Within SevenNet-0 (machine-learned potential), Fe1 In1 O3 (R32, #155) (+3% uniaxial strain parallel to [0001]) is found to have an E$_{strained}$ − E$_{unstrained}$ of 4.934 meV/atom and a stress along the uniaxial loading direction (positive for tension) of 4.534 GPa.
Within Stillinger-Weber (force field), a two-dimensional crystal of Mo1 S1 Se1 (biaxial strain ε$_{∥}$ = +2.4%) is found to have an E$_{strained}$ − E$_{unstrained}$ of 13.01 meV/atom and an average in-plane stress (tensile positive) of 2.740 N/m.
Within PET-OMAD-S (machine-learned potential), Ag2 Ga1 In1 Te4 (Fmm2, #42) (+2.4% uniaxial strain parallel to [010]) is found to have an E$_{strained}$ − E$_{unstrained}$ of 2.595 meV/atom and a stress along the uniaxial loading direction (positive for tension) of 1.054 GPa.
Within Stillinger-Weber (force field), a two-dimensional crystal of ordered WSe$_{0.5}$Te$_{1.5}$ (uniaxial ΔL/L$_{0}$ = +0.75% along the in-plane direction orthogonal to a shortest lattice vector) is found to have an E$_{strained}$ − E$_{unstrained}$ of 0.573 meV/atom and a uniaxial stress (tension positive) of 0.689 N/m.
A two-dimensional crystal of Pt3 S1 Se4 Te1 (uniaxial strain of +1.6% parallel to the shortest primitive vector) was studied in PET-OMat-S (machine-learned potential), where its E$_{strained}$ − E$_{unstrained}$ equals 1.746 meV/atom and its uniaxial stress (tension positive) equals 0.880 N/m.
Within PET-OMat-S (machine-learned potential), a two-dimensional crystal of S1 Se1 Ti1 (uniaxial ΔL/L$_{0}$ = +1.2% along the in-plane direction orthogonal to a shortest lattice vector) is found to have an E$_{strained}$ − E$_{unstrained}$ of 0.940 meV/atom and a uniaxial stress (tension positive) of 0.718 N/m.
palmierite-type Ba$_{3}$Nb$_{2}$O$_{8}$ (R-3m, #166) (+4.5% uniaxial strain parallel to [1-100]) was studied in DFT (PBE), where its E$_{strained}$ − E$_{unstrained}$ equals 5.690 meV/atom and its stress along the uniaxial loading direction (positive for tension) equals 2.076 GPa.
Co5 Ru1 (P2/m, #10) (-0.5% uniaxial strain parallel to [010]) was studied in SevenNet-0 (machine-learned potential), where its E$_{strained}$ − E$_{unstrained}$ equals 0.113 meV/atom and its stress along the uniaxial loading direction (positive for tension) equals -0.664 GPa.
Within PET-OMAD-S (machine-learned potential), Si (Ia-3) (-1% biaxial strain in the (001) plane) is found to have an E$_{strained}$ − E$_{unstrained}$ of 1.794 meV/atom and an average in-plane stress (tensile positive) of -1.641 GPa.
ordered Zr$_{0.25}$Ti$_{0.75}$Si$_{2}$ (C222, #21) ((001) biaxial strain, ε = +1%) was studied in PET-OMAD-S (machine-learned potential), where its E$_{strained}$ − E$_{unstrained}$ equals 2.981 meV/atom and its average in-plane stress (tensile positive) equals 3.229 GPa.
Fe2 S3 (R-3c, #167) (under uniaxial strain of +3% in the [0001] direction, other dimensions fixed) was studied in DFT (r2SCAN), where its E$_{strained}$ − E$_{unstrained}$ equals 7.640 meV/atom and its stress along the uniaxial loading direction (positive for tension) equals 5.632 GPa.
ordered Cd$_{0.8}$Hg$_{0.2}$Te (I-4, #82) ((001) biaxial strain, ε = +2%) was studied in PET-OMAD-S+D3(BJ) (machine-learned potential), where its E$_{strained}$ − E$_{unstrained}$ equals 2.662 meV/atom and its average in-plane stress (tensile positive) equals 0.648 GPa.
Al1 Ga1 In2 Se6 (R3, #146) (-1% uniaxial strain parallel to [11-20]) was studied in PET-MAD-S 1.6 (machine-learned potential), where its E$_{strained}$ − E$_{unstrained}$ equals 0.531 meV/atom and its stress along the uniaxial loading direction (positive for tension) equals -0.742 GPa.
Within DFT (LDA), rutile TiO$_{2}$ (P4$_{2}$/mnm, #136) ((001) biaxial strain, ε = +0.75%) is found to have an E$_{strained}$ − E$_{unstrained}$ of 1.291 meV/atom and an average in-plane stress (tensile positive) of 2.972 GPa.
Ge1 Ir2 Si2 (I4/mmm, #139) ((001) biaxial strain, ε = +0.75%) was studied in PET-OMat-S (machine-learned potential), where its E$_{strained}$ − E$_{unstrained}$ equals 1.482 meV/atom and its average in-plane stress (tensile positive) equals 1.921 GPa.
Within Stillinger-Weber (force field), Cd1 Se1 Te1 Zn1 (P3m1, #156) ((0001) biaxial strain, ε = -1%) is found to have an E$_{strained}$ − E$_{unstrained}$ of 1.761 meV/atom and an average in-plane stress (tensile positive) of -1.036 GPa.
B20 CoSi (P2$_{1}$3, #198) ((001) in-plane biaxial strain of +1%, no out-of-plane cell relaxation) was studied in DFT (PBEsol), where its E$_{strained}$ − E$_{unstrained}$ equals 3.398 meV/atom and its average in-plane stress (tensile positive) equals 5.323 GPa.
As1 Bi4 I1 O4 (C2/m, #12) (+0.75% uniaxial strain parallel to [001]) was studied in DFT (PBEsol), where its E$_{strained}$ − E$_{unstrained}$ equals 0.296 meV/atom and its stress along the uniaxial loading direction (positive for tension) equals 0.617 GPa.
ordered Sn$_{0.25}$Si$_{0.75}$S$_{2}$ (C2, #5) (applied [010]–[001] shear of +5.4%) was studied in DFT (PBE), where its E$_{strained}$ − E$_{unstrained}$ equals 5.005 meV/atom and its shearing stress equals 1.200 GPa.
As2 Co1 Li2 Mn1 (P-4m2, #115) ((001) biaxial strain, ε = +1.2%) was studied in MACE-MPA-0 (machine-learned potential), where its E$_{strained}$ − E$_{unstrained}$ equals 1.688 meV/atom and its average in-plane stress (tensile positive) equals 1.466 GPa.
Cu1 Ni1 (I4$_{1}$/amd, #141) ((001) biaxial strain, ε = +0.75%) was studied in MACE-MPA-0 (machine-learned potential), where its E$_{strained}$ − E$_{unstrained}$ equals 0.571 meV/atom and its average in-plane stress (tensile positive) equals 1.051 GPa.
ordered ZnSe$_{0.5}$Te$_{0.5}$ (P3m1, #156) (applied [1-100]–[0001] shear of +4.5%) was studied in DFT (PBEsol), where its E$_{strained}$ − E$_{unstrained}$ equals 3.272 meV/atom and its shearing stress equals 0.920 GPa.
quartz-type GaAsO$_{4}$ ((10-10) biaxial strain, ε = +0.8%) was studied in PET-MAD-S 1.6 (machine-learned potential), where its E$_{strained}$ − E$_{unstrained}$ equals 0.412 meV/atom and its average in-plane stress (tensile positive) equals 0.619 GPa.
Within PBE+D3(BJ), Mo1 Se1 Te1 (P-6m2, #187) ((0001) biaxial strain, ε = +2%) is found to have an E$_{strained}$ − E$_{unstrained}$ of 9.585 meV/atom and an average in-plane stress (tensile positive) of 3.506 GPa.
ordered Hg$_{0.5}$Zn$_{0.5}$S (P3m1, #156) ((0001) biaxial strain, ε = +0.8%) was studied in PET-OMAD-S+D3(BJ) (machine-learned potential), where its E$_{strained}$ − E$_{unstrained}$ equals 0.886 meV/atom and its average in-plane stress (tensile positive) equals 0.826 GPa.
Ag1 Nb1 S3 (R3c, #161) (under uniaxial strain of +3.6% in the [1-100] direction, other dimensions fixed) was studied in MACE-MPA-0+D3(BJ) (machine-learned potential), where its E$_{strained}$ − E$_{unstrained}$ equals -1.878 meV/atom and its stress along the uniaxial loading direction (positive for tension) equals 3.869 GPa.
Within DFT (PBE), Ca2 N2 Zn1 (I4/mmm, #139) (-2.4% uniaxial strain parallel to [110]) is found to have an E$_{strained}$ − E$_{unstrained}$ of 3.936 meV/atom and a stress along the uniaxial loading direction (positive for tension) of -3.369 GPa.
Within MACE-MPA-0 (machine-learned potential), Al1 As1 Ga2 N2 (P3m1, #156) (+2.4% uniaxial strain parallel to [11-20]) is found to have an E$_{strained}$ − E$_{unstrained}$ of 2.795 meV/atom and a stress along the uniaxial loading direction (positive for tension) of 2.602 GPa.
Al1 Ti1 (P-6m2, #187) ((11-20) biaxial strain, ε = +0.8%) was studied in EAM (force field), where its E$_{strained}$ − E$_{unstrained}$ equals 0.801 meV/atom and its average in-plane stress (tensile positive) equals 0.899 GPa.
Within PET-MAD-S 1.6 (machine-learned potential), Al1 Ga5 N6 (Cm, #8) ((100) biaxial strain, ε = +1.5%) is found to have an E$_{strained}$ − E$_{unstrained}$ of 6.081 meV/atom and an average in-plane stress (tensile positive) of 5.719 GPa.
Within SevenNet-0 (machine-learned potential), Ag2 Cu7 Ni1 Pt2 (Pmmm, #47) ((001) biaxial strain, ε = -1.2%) is found to have an E$_{strained}$ − E$_{unstrained}$ of 1.695 meV/atom and an average in-plane stress (tensile positive) of -1.762 GPa.
La1 Sb2 (Cmce, #64) ((001) biaxial strain, ε = +2.4%) was studied in PET-OMat-S (machine-learned potential), where its E$_{strained}$ − E$_{unstrained}$ equals 11.54 meV/atom and its average in-plane stress (tensile positive) equals 2.352 GPa.